Calculations on a bismuth-on-zirconium substitution (site 2 of 2) in CaSc$_{2}$Zr$_{3}$N$_{6}$ [P-1] (1 in every 9 substituted) with LDA (remark: doubtful: it includes the strain energy of another functional's geometry) yield a substitution energy of 6.92 eV.

Calculations on a fluorine-on-oxygen substitution (site 5 of 5) in H$_{2}$CuSeO$_{5}$ [P-1] (1 in every 20 substituted) with HSE06 (remark: doubtful) yield a calculated widest gap near the Fermi level of 2.202 eV.

With PBEsol, we obtain for Ga3AlN3As [Pm] a formation energy of -0.44 eV/atom.

Calculations on CsKCd$_{2}$Sb$_{2}$ [C2/m] with PBEsol yield a lattice constant a of 8.316 Å, a lattice constant b of 4.818 Å, a lattice constant c of 10.89 Å, a density of 4.875 g/cm³, a mean distance to the nearest neighbour of 3.136 Å and a mean distance from K to its 12 nearest neighbours of 3.741 Å.

Calculations on the (100) surface of TiIrCoGe [I-4m2] (5.8 Å film) with r2SCAN yield a calculated band gap of 0.00 eV.

Calculations on a neutral Cl interstitial in Tl2MnCl2Br4 [I4/mmm] (36-atom cell) with r2SCAN (remark: doubtful: the cell's symmetry or starting geometry may have kept it from a lower structure) yield a calculated gap between filled and empty levels of 0.000 eV.

Calculations on an arsenic-on-germanium substitution in Mg$_{4}$Ir$_{2}$GeSi [P-6m2] (1 in every 4 substituted) with optPBE-vdW yield a density of states within about 0.4 eV of the Fermi level of 0.253 states/eV per atom.

Calculations on the (110) Ru$_{2}$GeSn surface [P4/mmm] (4.4 Å thick film) with r2SCAN yield a density of states within about 0.2 eV of the Fermi level of 0.969 states/eV per atom.

With r2SCAN+D3(BJ)-ATM, we obtain for a nitrogen-on-carbon substitution in V$_{3}$SiC [Cmcm] (1 in every 6 substituted) a density of states within about 0.4 eV of the Fermi level of 0.590 states/eV per atom.

Calculations on the (110) surface of TiNbMoAl [P4mm] (9.2 Å film) with HSE06 (remark: doubtful: it includes the strain energy of another functional's geometry) yield a surface energy of 2.42 J/m2.

With PBEsol, we obtain for BaPt$_{4}$In$_{6}$ [P-6m2] a density of states within about 0.4 eV of the Fermi level of 0.359 states/eV per atom.

With r2SCAN, we obtain for AuAlSe$_{2}$ [I-42d] a calculated band gap of 0.62 eV.

Calculations on Cd$_{3}$Zn$_{2}$TeSe$_{4}$ [Cm] with GAM yield a calculated band gap of 0.39 eV.

With HSE06, we obtain for a neutral Ga vacancy (9-fold site) in Hf3Co2Ga4 [P3] (27-atom cell) a density of states within about 0.4 eV of the Fermi level of 0.350 states/eV per atom.

With PBEsol, we obtain for a (10-10) film of Mo$_{2}$Zn (slab thickness ca. 12 Å, Miller indices {211} in the underlying cubic lattice, Nb substitution at the outermost Mo positions) a magnetic moment of 0.01 μB/atom.

With PBEsol, we obtain for a ruthenium-on-iron substitution in Mn$_{6}$FeCo [P4/mmm] (1 in every 4 substituted) (remark: doubtful) a density of states within about 0.4 eV of the Fermi level of 1.187 states/eV per atom, a spin polarisation near the Fermi level of 6.84 %, a net spin moment of the cell of 3.583 μB and a largest spin moment on one atom of 1.819 μB.

Calculations on the (101) YTi$_{2}$Rh$_{3}$ surface [P4/mmm] (8.8 Å thick film) with r2SCAN+SOC yield a work function of 3.59 eV.

Calculations on neutral antisite copper on the germanium sublattice in CuGeF$_{6}$ [P-1] (32-atom supercell) with HSE06 yield a calculated gap between filled and empty levels of 0.614 eV, a net spin moment of the cell of 7 μB and a largest spin moment on one atom of 1.322 μB.

Calculations on the (110) Ti$_{4}$Co$_{5}$Ag surface [P4/mmm] (8.4 Å thick film) with HSE06 yield a calculated band gap of 0.00 eV.

With HSE06, we obtain for Ga$_{4}$AsSb$_{3}$ [P-4m2] a calculated widest gap near the Fermi level of 0.692 eV and a calculated gap between filled and empty levels of 0.692 eV. Experiment gives GaAs0.25Sb0.75 (alloy, F-43m) a band gap of 0.68 eV (polycrystal, 300 K, optical).

Calculations on Ge2SnCl7F [Cm] with r2SCAN+rVV10 yield a mean distance from F to its nearest neighbour of 2.068 Å and a mean distance from Cl to its nearest neighbour of 2.388 Å.

Calculations on a neutral oxygen interstitial defect in SrPtIn$_{4}$ [P2$_{1}$/m] (24-atom supercell) with PBEsol yield a largest shift of a host atom of 0.354 Å.

With r2SCAN, we obtain for SrCaS$_{4}$ [P4/nbm] a formation energy of -1.61 eV/atom.

With rMS-RPBEl, we obtain for a nickel-on-palladium substitution in Sc$_{2}$Pd$_{2}$Ag [P4/mbm] (1 in every 12 substituted) a density of states within about 0.4 eV of the Fermi level of 0.649 states/eV per atom.